Computed values

compound & symmetry & case & theory & mean distance to the nearest neighbour [Å] & distance between the film's outermost nuclei [Å] & shortest distance between two atoms [Å] \\
\hline
2H-metallic silver (10-11) surface & - & 6.6 Å film & r2SCAN & 2.859 & 4.647 & 2.846 \\
WNi2 (10-10) surface & No. 191 & 14.0 Å film & PBEsol & 2.388 & 12.81 & 2.300 \\